Calculated properties

interstitial O atom in the vicinity of the a-SiO$_{2}$/a-InGaZnO$_{4}$ interface, 2.9 Å into the amorphous InGaZnO4 from interface 2, bonded to 2 O + 1 Zn at charge +2, bonded to 1 In + 1 Si + 2 Zn at charge -2 by HSE06 (remark: one site in one model; its depth differs with its charge; this method missed its lab check; includes rebonding) -> energy of the vertical +1 → 0 charge transition level measured from the valence band edge of amorphous InGaZnO$_{4}$ 3.30 eV, Franck-Condon relaxation energy in charge state 0 after the vertical transition from +1 2.14 eV, energy of the vertical 0 → +1 charge transition level measured from the valence band edge of amorphous InGaZnO$_{4}$ 0.03 eV, Franck-Condon relaxation energy in charge state +1 after the vertical transition from 0 1.12 eV, mass-weighted displacement ΔQ between charge states +1 and 0 9.1 amu^½ Å
interstitial H atom in the vicinity of the a-HfO$_{2}$/a-InGaZnO$_{4}$ interface, 0.3 Å deep in the amorphous HfO$_{2}$ measured from interface #1, number of bonds: 1 to O for charge +1 e, 1 to In and 1 to Zn for charge -1 e by HSE06 (remark: one site in one model; one charge is only metastable; this method missed its lab check; includes rebonding) -> energy of the vertical 0 → +1 charge transition level measured from the valence band edge of amorphous InGaZnO$_{4}$ 0.65 eV, Franck-Condon relaxation energy in charge state +1 after the vertical transition from 0 5.49 eV, mass-weighted displacement ΔQ between charge states +1 and 0 18.9 amu^½ Å